Calculated properties

- LiInO2 (I41/amd), +3.6% biaxial strain in the (001) plane, other dimensions held: GGA-PBEsol total (electronic + ionic) dielectric constant 36.2
- MgS2 (P63/mmc): revPBE+D4 (remark: doubtful) total (electronic + ionic) dielectric constant 8.8
- 2H-copper gallium oxide: GGA-PBEsol total (electronic + ionic) dielectric constant 10.4
- ordered Mg₀.₅Zn₀.₅Se (P3m1): GGA-PBE total (electronic + ionic) dielectric constant 9.1
- β-lithium antimonide, biaxially strained by -1.2% in the (111) plane: GGA-PBE total (electronic + ionic) dielectric constant 21.4
- dolomite-type B₂O₆SnSr (R3̄), (0001) plane strained biaxially by +3%, remaining dimensions unchanged: GGA-PBE total (electronic + ionic) dielectric constant 10.9
- cesium silver antimony chloride double perovskite (Fm3̄m): GGA-PBEsol total (electronic + ionic) dielectric constant 12.7
- rock-salt NaBr (Fm-3m): AM05 total (electronic + ionic) dielectric constant 7.1; vs experimental value: static permittivity = 5.99 (bulk)
- ordered Mg₀.₅Zn₀.₅O (R3̄m): GGA-PBEsol total (electronic + ionic) dielectric constant 16.2
- ordered MoSe₁.₅Te₀.₅ (P3m1), biaxially strained by -1% in the (0001) plane: PBE+D3(BJ) (remark: doubtful) total (electronic + ionic) dielectric constant 16.5
- LiNaNb₂O₆ (R3), at p = 6 GPa: GGA-PBEsol total (electronic + ionic) dielectric constant 39.9
- wurtzite aluminum nitride, (0001) plane strained biaxially by +1.5%, remaining dimensions unchanged: GGA-PBE total (electronic + ionic) dielectric constant 9.1; vs experimental value: unstrained AlN (P63mc): static permittivity = 8.8 (at 10 GHz)
- antifluorite beryllium carbide, uniaxially strained by +3% along [110]: GGA-PBEsol total (electronic + ionic) dielectric constant 15.4
- wurtzite zinc(II) oxide: PBE+D3(BJ) (remark: doubtful) total (electronic + ionic) dielectric constant 10.4; vs experimental value: static permittivity = 8.2 (infrared value, clamped)
- defect chalcopyrite zinc indium selenide: GGA-PBE (remark: doubtful) total (electronic + ionic) dielectric constant 11.5
- sulvanite-type copper tantalum selenide: r²SCAN+D3(BJ) total (electronic + ionic) dielectric constant 7.1